First-principles data

Compound  Space group  Case  Functional  Remark  Result
TiNbGe  Pmmn  -  DFT-PBEsol  -  formation energy from the elements -0.56 eV atom⁻¹
MnAgF6  R-3, #148  at the lattice parameters of ReAgF6  DFT-PBEsol  doubtful  DOS near E_F (about ±0.2 eV) 0.849 states/eV per atom; maximum spin magnetic moment on a single atom 2.154 Bohr magnetons
BeZnSe2  Pmc2_1, #26  -  MS1  -  formation energy from the elements -0.77 eV atom⁻¹
LaSe2  Immm  +2.25% biaxial strain in the (010) plane  MACE-MPA-0 (machine-learned potential)  -  V/N 30.6 Å³/atom
Al4GeSnO10  Amm2, #38  -  DFT-r2SCAN  -  crystal density 4.585 g cm⁻³; average nearest-neighbour interatomic distance 1.850 angstrom; cell length a 9.772 angstrom; length of lattice vector b 3.600 angstrom; lattice constant c 9.456 angstrom; mean distance d_avg of the 6 nearest atoms from the Sn site 2.053 angstrom
Rh3CuGa2  P-3m1, #164  -  DFT-PBEsol  -  V/N 13.1 Å³/atom
Ti3C2As  P63/mmc  -  DFT-HSE06  -  V/N 12.0 Å³/atom
YZnSbO  R-3m, #166  -  MACE-MPA-0 (machine-learned potential)  -  B_0 64 GPa
SrPbN2  I-42d, #122  -  DFT-r2SCAN  -  V/N 18.4 Å³/atom
Ba2V3O9  P2_1, #4  under uniaxial strain of +2.25% in the [001] direction, other dimensions fixed  DFT-r2SCAN  -  maximum spin magnetic moment on a single atom 0.771 Bohr magnetons
Ag2TlBiCl6  R3, #146  -  DFT-r2SCAN  doubtful  direction-averaged hole mass m_h (harmonic mean) 1.337 m0
SrPb2Br5Cl  Cm, #8  -  DFT-HSE06  -  computed smallest direct gap 4.349 eV
In2Al3P3Sb2  R3m, #160  at the lattice parameters of Ga2Al3P3Sb2  DFT-PBEsol  -  computed band gap 0.00 eV
ZnPtAs  F-43m  -  PET-OMat-S (machine-learned potential)  -  minimum optical phonon frequency ω_min at the Γ point (imaginary modes negative) 130.3 1/cm
TaNb3C4  Pm-3m  -  MACE-MPA-0 (machine-learned potential)  -  B_0 349 GPa
AuCu2SiS4  I-42m, #121  -  DFT-r2SCAN  -  V/N 18.5 Å³/atom